Calculated properties

the reaction MoHI3* → MoI3* + H* on Mo(110) by rev-vdW-DF2 (remark: this method missed its lab check) → energy barrier for the surface reaction from the adsorbed initial state 0.30 eV
the reaction CH3CH2CH* → CH3CH2C* + H* on Ru(10-11) by r2SCAN+rVV10//rev-vdW-DF2 (remark: the same calculation in rev-vdW-DF2 missed its lab check) → energy barrier for the surface reaction from the adsorbed initial state 0.20 eV